Calculated properties

Task: estimate the r²SCAN result for B on C's site next to O on C's site in 4H-SiC in P63mc (4H polytype, charge -1, on the C site with 4 Si at 1.89 Å).
Answer: atoms-in-molecules (AIM) charge of one silicon atom 1.6 Å from the defect's center 1.87 e, average Bader charge of 2 Si atoms 2.3 Å from the defect center 2.85 e, average Bader charge of 2 Si atoms 2.4 Å from the defect center 2.53 e, average Bader charge of 2 C atoms 2.5 Å from the defect center -2.76 e, atoms-in-molecules (AIM) charge of one silicon atom 2.9 Å from the defect's center 2.74 e and average Bader charge of 2 C atoms 3.1 Å from the defect center -2.75 e

Q: What does r2SCAN on r2SCAN+rVV10 geometries give for a surface Si atom (bonded to 3 Si and 4 Ti, and to Ru of the adsorbate; 0.7 Å below the adsorbate-free surface's top heavy atom) beside intact adsorbed RuO4 on bare C54-TiSi2(001) (coverage 0.64 per nm²) (remark: the thin slab distorts; the surface is metastable, as it has a lower form; partly dissociated, with a bond stretched by over 18%; at best metastable, as a reacted form is lower; a bond of the surface opens)?
A: The Q_Bader of Si (ground state) is -0.26 e and the Si Bader charge (core-hole state, incl. hole charge) is -1.48 e.

Task: estimate the r²SCAN result for the Sn-Li pair (Sn(Si)–Li(i)) in low quartz (silica) (charge state +1).
Answer: average Bader charge of 2 Si atoms 4.0 Å from the defect center 3.23 e

Task: estimate the r²SCAN result for Si migration by the interstitial mechanism in TiC in Fm-3m.
Answer: Q_Bader(Si), lowest-energy state 2.58 e, μ(Si) in the lowest-energy state 0.0 μB, relaxation volume in the lowest-energy state 17.8 Å3, nearest silicon-carbon separation in the lowest-energy state 1.83 Å and nearest silicon-titanium separation in the lowest-energy state 2.25 Å

Task: estimate the r2SCAN on r2SCAN+rVV10 geometries result for a surface Si atom (bonded to H, 4 Ni and Si; 0.1 Å below the adsorbate-free surface's top heavy atom) beside intact adsorbed SiH3Cl on bare NiSi(010), in the setting Pnma, whose b is the shortest axis (coverage 0.89 per nm²) (remark: the thin slab distorts; the surface is metastable, as it has a lower form; partly dissociated, with a bond stretched by over 18%; at best metastable, as a reacted form is lower).
Answer: Q_Bader of Si (ground state) 0.67 e and Si Bader charge (core-hole state, incl. hole charge) -0.17 e

Task: estimate the r2SCAN on r2SCAN+rVV10 geometries result for a Si atom (in Cl2HSi; bonded to H and 2 Cl, and to O of the surface) of reacted SiHCl3 (split into Cl2H2OSi (with OH from the slab, with no bond to the surface) and Cl (on Si)) on Si(100)-2×1 surface saturated with H–Si–Si–OH dimers, all oriented the same way within a row (at a coverage of 0.85/nm²) (remark: other products may be lower).
Answer: Q_Bader of Si (ground state) 2.92 e, Si Bader charge (core-hole state, incl. hole charge) 2.50 e and increase in the adsorbate's Bader electron population with the core hole (an overestimate of the charge transfer) 0.27

Task: estimate the r2SCAN on r2SCAN+rVV10 geometries result for a surface Si atom (bonded to 3 Co and 2 Si, and to N of the adsorbate; level with the adsorbate-free surface's top heavy atom; one of 2 alike) beside intact adsorbed SiH(NMe2)3 on clean CoSi2(111) with the surface stacking sequence Si/Co/Si (at a coverage of 0.91/nm²) (remark: at best metastable, as a reacted form is lower).
Answer: Q_Bader of Si (ground state) 0.76 e and Si Bader charge (core-hole state, incl. hole charge) -0.10 e

Q: What does r2SCAN on r2SCAN+rVV10 geometries give for a Si atom (in ClHSi; bonded to H and Cl, and to O and Ru of the surface) of reacted SiH2Cl2 (split into ClHSi (on O and Ru), H (on Ru) and Cl (on Ru)) on Ru(0001)-(2×2) with 0.25 ML of O in hcp sites (at a coverage of 0.99/nm²) (remark: other products may be lower)?
A: The Q_Bader of Si (ground state) is 2.28 e, the Si Bader charge (core-hole state, incl. hole charge) is 1.53 e and the increase in the adsorbate's Bader electron population with the core hole (an overestimate of the charge transfer) is 1.25.

Task: estimate the r2SCAN on r2SCAN+rVV10 geometries result for a surface Si atom (bonded to 4 N, and to N of the adsorbate; 1.7 Å below the adsorbate-free surface's top heavy atom) beside intact adsorbed pyridine on amorphous Si3N4 with 4.3 NH2 and 4.3 NH per nm² (coverage 0.86 per nm²) (remark: one small patch, and a learned potential made the glass; the surface is metastable, as it has a lower form).
Answer: Q_Bader of Si (ground state) 3.05 e and Si Bader charge (core-hole state, incl. hole charge) 2.86 e

Task: estimate the r²SCAN result for Si in an interstitial position (Si(i)) in AlNTi2 in P63/mmc, No. 194.
Answer: Si Bader charge -2.95 e, atomic magnetic moment of silicon 0.0 μB, defect relaxation volume 8.4 Å3, nearest Si–Al separation 2.28 Å and nearest Si–Ti separation 2.72 Å

Q: What does r2SCAN on r2SCAN+rVV10 geometries give for a Si atom (bonded to 3 H and Cl, and to 2 Cu of the surface) of intact adsorbed SiH3Cl on bare Cu(111) slab (at a coverage of 1.14/nm²) (remark: at best metastable, as a reacted form is lower)?
A: The Q_Bader of Si (ground state) is 2.13 e, the Si Bader charge (core-hole state, incl. hole charge) is 1.01 e and the increase in the adsorbate's Bader electron population with the core hole (an overestimate of the charge transfer) is 1.05.

Task: estimate the r2SCAN on r2SCAN+rVV10 geometries result for a Si atom (bonded to O and 3 C) of intact adsorbed SiMe3(OMe) on hydroxylated monoclinic HfO2(-111), with 2.3 terminal OH and 2.3 bridging OH per nm² (coverage 0.76 per nm²) (remark: at best metastable, as a reacted form is lower).
Answer: Q_Bader of Si (ground state) 2.88 e, Si Bader charge (core-hole state, incl. hole charge) 2.10 e and increase in the adsorbate's Bader electron population with the core hole (an overestimate of the charge transfer) 0.11

Task: estimate the r2SCAN on r2SCAN+rVV10 geometries result for a Si atom (bonded to 4 Cl, and to 2 O of the surface) of intact adsorbed SiCl4 on OH-terminated amorphous InGaZnO4 (6.9 OH nm⁻²) (at a coverage of 0.86/nm²) (remark: one small patch, and a learned potential made the glass; the surface is metastable, as it has a lower form; at best metastable, as a reacted form is lower).
Answer: Q_Bader of Si (ground state) 2.97 e, Si Bader charge (core-hole state, incl. hole charge) 2.40 e and increase in the adsorbate's Bader electron population with the core hole (an overestimate of the charge transfer) 0.41

Q: What does r²SCAN give for a Ge vacancy (V(Ge)) in zinc-blende Si0.5Ge0.5 (an ordered alloy, charge 0, atom: Si with 4 Ge at 2.38 to 2.41 Å, 4.7 Å from the defect) (remark: metastable, as the same atoms form a lower defect)?
A: The QTAIM atomic charge of Si in the ground state is 0.36 e and the Bader charge difference Δq of Si (defective minus pristine crystal) is 0.01 e.